r2SCAN+rVV10 predicts that the reaction [C2H5O]* + HfCl4 → Cl* + [C2H5O]HfCl3 at a full inhibitor layer of ethanol (bound by EtOH → C2H5O* + ½ H2; 5.4 per nm²), less one molecule per cell, on bare cobalt(0001) (slab cell with a surface area of 1.47 nm²) (remark: the reference layer relaxed to a lower form) has an atoms-in-molecules (AIM) charge of the reacting Co atom at the transition state of 0.30 e, an atoms-in-molecules (AIM) charge of the reacting O atom at the transition state of -1.14 e, an atoms-in-molecules (AIM) charge of the reacting Hf atom at the transition state of 2.35 e and an atoms-in-molecules (AIM) charge of the reacting Cl atom at the transition state of -0.66 e.